First-principles data

Compound	Symmetry	Functional	Remark	ΔH_f [eV per atom]
HfZrGe2O8	I-4, no. 82	r²SCAN	doubtful: it includes the strain energy of another functional's geometry	-2.86
Cd8Zn3HgS2Se10	P1, no. 1	r²SCAN	doubtful: it includes the strain energy of another functional's geometry	-0.74
NbP	I41md, no. 109	MS2	doubtful: it includes the strain energy of another functional's geometry	-1.03
CuZnSe2	R3m	GGA-PBE	-	-0.39